First-principles data

| Formula | Case | Functional | Remark | Bader atomic charge q(Ru) in the electronic ground state [e] | Final-state partial charge on Ru from Bader analysis, including the charge of the core hole [e] |
|---|---|---|---|---|---|
| pristine RuAl(110) | surface Ru atom (bonded to 6 Al and 4 Ru, and to O and N of the adsorbate; 0.1 Å above the adsorbate-free surface's top heavy atom) beside intact adsorbed Co(CO)3(NO), areal coverage of 1.00 per square nanometer | r2SCAN on r2SCAN+rVV10 geometries | at best metastable, as a reacted form is lower | -1.24 | -1.16 |
| bare Ru(0001) | surface Ru atom (bonded to H and 9 Ru, and to C of the adsorbate; level with the adsorbate-free surface's top heavy atom; one of 2 alike) beside intact adsorbed MgCp2, coverage 0.99 per nm² | r2SCAN on r2SCAN+rVV10 geometries | partly dissociated, with a bond stretched by over 18% | 0.02 | -0.26 |